Calculated properties

We ran DD-r2SCAN on a substitutional B impurity at the Si site (B(Si)) in alpha-quartz silica [P3_221] (in its lowest form at each charge) (remark: the supercell may bias an open shell's anisotropy; not checked against measurements) and found that its slope of the formation energy with tensile biaxial strain in the (001) plane (charge 0) is 25 meV/%, its slope of the formation energy with tensile strain under uniaxial stress along [100] (charge 0, minimum over orientations) is -6 meV/% and its slope of the formation energy with tensile strain under uniaxial stress along [100] (charge 0, maximum over orientations) is 41 meV/%. When F on O's site next to a vacancy of O in monoclinic HfO2 [P21/c] (in its lowest form at each charge) is calculated with DD-r2SCAN (remark: the supercell may bias an open shell's anisotropy; not checked against measurements), the slope of the formation energy with tensile biaxial strain in the (001) plane (charge 0) is -15 meV/% and the slope of the formation energy with tensile strain under uniaxial stress along [100] (charge 0) is -2 meV/%. When a substitutional Be impurity at the Al site (Be(Al)) in alpha-alumina (in its lowest form at each charge) is calculated with r²SCAN (remark: the supercell may bias an open shell's anisotropy; not checked against measurements), the slope of the formation energy with tensile biaxial strain in the (001) plane (charge +1, Fermi level at the valence band top) is 127 meV/%, the slope of the formation energy with tensile strain under uniaxial stress along [100] (charge +1, Fermi level at the valence band top, minimum over orientations) is 39 meV/% and the slope of the formation energy with tensile strain under uniaxial stress along [100] (charge +1, Fermi level at the valence band top, maximum over orientations) is 51 meV/%. We ran HSE06 on a substitutional Ni impurity at the In site (Ni(In)) in c-indium oxide (in its lowest form at each charge) (remark: the supercell may bias an open shell's anisotropy; not checked against measurements) and found that its slope of the formation energy with tensile biaxial strain in the (001) plane (charge -1, Fermi level at the valence band top) is 52 meV/%, its slope of the formation energy with tensile strain under uniaxial stress along [110] (charge -1, Fermi level at the valence band top, minimum over orientations) is 14 meV/% and its slope of the formation energy with tensile strain under uniaxial stress along [110] (charge -1, Fermi level at the valence band top, maximum over orientations) is 21 meV/%. We ran HSE06 on the complex formed by a substitutional Al impurity at the Zn site and an In vacancy defect (Al(Zn)–Vac(In)) in IGZO (InGaZnO4) [P2/m] (with its cations ordered, in its lowest form at each charge) (remark: the supercell may bias an open shell's anisotropy; not checked against measurements) and found that its slope of the formation energy with tensile biaxial strain in the (001) plane (charge -1, Fermi level at the valence band top) is 79 meV/% and its slope of the formation energy with tensile strain under uniaxial stress along [100] (charge -1, Fermi level at the valence band top) is 52 meV/%. When a substitutional Ni impurity at the Ga site (Ni(Ga)) in β-gallium oxide [C2/m] (in its lowest form at each charge) is calculated with DD-r2SCAN (remark: the supercell may bias an open shell's anisotropy; not checked against measurements), the slope of the formation energy with tensile biaxial strain in the (001) plane (charge 0) is 45 meV/% and the slope of the formation energy with tensile strain under uniaxial stress along [100] (charge 0) is 35 meV/%. When the complex formed by a substitutional B impurity at the Si site and a substitutional B impurity at the Si site (B(Si)–B(Si)) in β-silicon nitride [P6_3/m] (in its lowest form at each charge) is calculated with DD-r2SCAN (remark: the supercell may bias an open shell's anisotropy; not checked against measurements), the slope of the formation energy with tensile biaxial strain in the (001) plane (charge -1, Fermi level at the valence band top) is 290 meV/%, the slope of the formation energy with tensile strain under uniaxial stress along [100] (charge -1, Fermi level at the valence band top, minimum over orientations) is 78 meV/% and the slope of the formation energy with tensile strain under uniaxial stress along [100] (charge -1, Fermi level at the valence band top, maximum over orientations) is 94 meV/%. When a substitutional B impurity at the Si site (B(Si)) in disilicon dinitride oxide (Si2N2O) [Cmc2_1] (in its lowest form at each charge) is calculated with HSE06 (remark: the supercell may bias an open shell's anisotropy; not checked against measurements), the slope of the formation energy with tensile biaxial strain in the (001) plane (charge +1, Fermi level at the valence band top) is 204 meV/% and the slope of the formation energy with tensile strain under uniaxial stress along [100] (charge +1, Fermi level at the valence band top) is 90 meV/%. When a substitutional Cr impurity at the Zr site (Cr(Zr)) in monoclinic zirconia (in its lowest form at each charge) is calculated with DD-r2SCAN (remark: the supercell may bias an open shell's anisotropy; not checked against measurements), the slope of the formation energy with tensile biaxial strain in the (001) plane (charge 0) is 199 meV/% and the slope of the formation energy with tensile strain under uniaxial stress along [100] (charge 0) is 24 meV/%. When F on O's site next to W on Hf's site in HfZrO4 [Pc] (an ordered alloy, in its lowest form at each charge) is calculated with r²SCAN (remark: the supercell may bias an open shell's anisotropy; not checked against measurements), the slope of the formation energy with tensile biaxial strain in the (001) plane (charge -1, Fermi level at the valence band top) is -40 meV/% and the slope of the formation energy with tensile strain under uniaxial stress along [100] (charge -1, Fermi level at the valence band top) is 8 meV/%. When Hg on Mg's site in MgO [Fm-3m] (in its lowest form at each charge) is calculated with DD-r2SCAN (remark: the supercell may bias an open shell's anisotropy; not checked against measurements), the slope of the formation energy with tensile biaxial strain in the (001) plane (charge +2, Fermi level at the valence band top) is -169 meV/% and the slope of the formation energy with tensile strain under uniaxial stress along [110] (charge +2, Fermi level at the valence band top) is -79 meV/%. When Y on La's site in hexagonal La2O3 [P-3m1] (in its lowest form at each charge) is calculated with HSEsol (remark: the supercell may bias an open shell's anisotropy; not checked against measurements), the slope of the formation energy with tensile biaxial strain in the (001) plane (charge +1, Fermi level at the valence band top) is 10 meV/%, the slope of the formation energy with tensile strain under uniaxial stress along [100] (charge +1, Fermi level at the valence band top, minimum over orientations) is -7 meV/% and the slope of the formation energy with tensile strain under uniaxial stress along [100] (charge +1, Fermi level at the valence band top, maximum over orientations) is 8 meV/%. When a substitutional Ni impurity at the Y site (Ni(Y)) in cubic yttrium oxide (in its lowest form at each charge) is calculated with HSE06 (remark: the supercell may bias an open shell's anisotropy; not checked against measurements), the slope of the formation energy with tensile biaxial strain in the (001) plane (charge -1, Fermi level at the valence band top) is 64 meV/%, the slope of the formation energy with tensile strain under uniaxial stress along [110] (charge -1, Fermi level at the valence band top, minimum over orientations) is 9 meV/% and the slope of the formation energy with tensile strain under uniaxial stress along [110] (charge -1, Fermi level at the valence band top, maximum over orientations) is 43 meV/%.